First-principles data

| Compound | Space group | Method | Remark | Result |
|---|---|---|---|---|
| Rh2CuSn | P4/mmm | DFT-r2SCAN | - | phonon-induced electrical resistivity parallel to the basal plane at 300 K 13.74 μΩ cm; phonon-limited resistivity along the c axis at 300 K 11.50 μΩ cm; e-ph coupling constant 0.151; electronic mean free path at T = 300 K 16.39 nm |
| LaAgSeS | P3m1 | DFT-PBEsol | without LO-TO splitting | highest-frequency Γ mode without LO–TO splitting 299 cm^-1 |